DFT results

[r2SCAN+rVV10] hydroxylated m-ZrO2 (-111) surface, bridging OH density 4.5 nm⁻², following replacement of 3.0 OH nm⁻² by Br, 1.33 nm² slab cell: vacuum-referenced valence-band maximum (VBM) of the slab = -6.88 eV, conduction band edge position of the slab vs. vacuum = -3.38 eV
[r2SCAN+rVV10] H-covered Ge(111) with one adatom bound to each topmost Ge, etch step (*Ge)GeHCl2 + HF(g) → *GeH + GeHCl2F(g) (HF breaking the last Ge-Ge back bond), A_cell = 1.25 nm² (remark: its k-points omit Γ, so the gap may be too wide): vacuum-aligned HOMO level of the starting slab = -5.13 eV, LUMO level of the slab before the etch step (E_vac = 0) = -3.64 eV, highest occupied energy level of the slab relative to vacuum after the reaction step and removal of any gaseous product = -4.69 eV
[r2SCAN+rVV10] (101) surface of α-cristobalite SiO2 with 4.9 fluorine atoms per square nanometer, etch step (*O)3SiF + Cl(g) → (*O)2SiClF + *O• (Cl• breaking the Si-O back bond, from the Si side), A_cell = 1.63 nm²: vacuum-aligned HOMO level of the starting slab = -9.39 eV, LUMO level of the slab before the etch step (E_vac = 0) = -2.32 eV, change in surface-normal dipole per cell at the TS vs. the pre-reaction surface (outward positive) = -0.11 e Å
[r2SCAN+rVV10] H-covered Si(111) with one adatom bound to each topmost Si, etch step (*Si)GeH3 + H2O(g) → *SiH + GeH3(OH)(g) (H2O breaking the last Ge-Si back bond), A_cell = 1.15 nm² (remark: its k-points omit Γ, so the gap may be too wide): vacuum-aligned HOMO level of the starting slab = -5.06 eV, LUMO level of the slab before the etch step (E_vac = 0) = -3.62 eV, highest occupied energy level of the slab relative to vacuum after the reaction step and removal of any gaseous product = -5.05 eV
[r2SCAN+rVV10] a-Al2O3 (7.2 F/nm²), etch step *AlF2 + *O + HF(g) + H2O(g) → *AlF2-F + *O-H + H2O(g) (HF splitting its H-F bond over AlF2 and O, with H2O as the proton's relay), Al site starting with two Al–F bonds (1.65, 1.72 Å) and two Al–O bonds (1.79, 1.82 Å), 1.11 nm² periodic cell (remark: one patch of a glass that a learned potential made; one site of one small amorphous model; other bonds change too; the surface is metastable, as it has a lower form): highest occupied energy level of the slab relative to vacuum after the reaction step and removal of any gaseous product = -8.52 eV, lowest unoccupied orbital energy ε_LUMO of the slab relative to E_vac (post-step, any volatile product removed) = -3.95 eV, dipole moment change Δμ_z per cell (z pointing out of the surface, after minus before the step, any volatile product removed) = 0.02 e Å
[HSE06-D3(BJ)//r2SCAN+rVV10] (0001) face of 4H-SiC with a single hydrogen atom on every outermost silicon, in-plane cell area 0.98 nm² (remark: on the hexagonally stacked one of this polytype's two terraces): slab E_HOMO (vacuum level = 0) = -6.51 eV, E_LUMO of the slab relative to E_vac = -3.08 eV
[r2SCAN+rVV10] Si0.5Ge0.5(100)-(2×1) with one H per dimer atom, after Br substitution of 1.6 H per nm², 1.23 nm² slab cell (remark: one random arrangement of the alloy; this method missed its lab check on level shifts): vacuum-referenced valence-band maximum (VBM) of the slab = -5.40 eV, conduction band edge position of the slab vs. vacuum = -3.98 eV
[HSE06//r2SCAN+rVV10] hydroxylated m-HfO2(001) (7.6 bridging OH nm⁻²), 1.05 nm² slab cell: vacuum-referenced valence-band maximum (VBM) of the slab = -7.82 eV, conduction band edge position of the slab vs. vacuum = -1.85 eV
[r2SCAN+rVV10] FeCl2(10-14), 1.50 nm² slab cell: vacuum-referenced valence-band maximum (VBM) of the slab = -5.53 eV, conduction band edge position of the slab vs. vacuum = -4.80 eV
[r2SCAN+rVV10] bare β-Si3N4(0001) slab, etch step *NH + HF(g) → F (on 1 Si) + *NH-H (HF splitting its H-F bond; once the site has reacted with 1 HF), A_cell = 1.50 nm² (remark: the surface is metastable, as it has a lower form): vacuum-aligned HOMO level of the starting slab = -6.19 eV, LUMO level of the slab before the etch step (E_vac = 0) = -3.39 eV, out-of-plane dipole change per cell with the reaction products still adsorbed (relative to the surface before reaction, positive outwards) = -0.05 e Å
[r2SCAN+rVV10] TiO2 (anatase) (101) surface, clean before treatment, with O loss of 5.2 atoms/nm² compensated by 2 Cl per lost O, 1.16 nm² slab cell: vacuum-referenced valence-band maximum (VBM) of the slab = -8.18 eV, conduction band edge position of the slab vs. vacuum = -6.39 eV
[r2SCAN+rVV10] initially bare wurtzite ZnO(10-10), after replacing 0.7 O per nm² by 2 Cl each, 1.34 nm² cell: vacuum-referenced valence-band maximum (VBM) of the slab = -6.22 eV, conduction band edge position of the slab vs. vacuum = -4.92 eV
[r2SCAN+rVV10] hydrogen-terminated Si(001)-2×1 surface with an in-plane strain of −3.0%, neutral Pb atom on Si's site, A_cell = 2.22 nm² (remark: its k-points omit Γ, so the gap may be too wide): highest occupied level of the slab (with Pb in the top atomic layer, relative to vacuum) = -4.88 eV, lowest unoccupied level of the slab (with Pb in the top atomic layer, relative to vacuum) = -3.75 eV, highest occupied level of the slab (with Pb in the second atomic layer, relative to vacuum) = -4.87 eV, lowest unoccupied level of the slab (with Pb in the second atomic layer, relative to vacuum) = -3.74 eV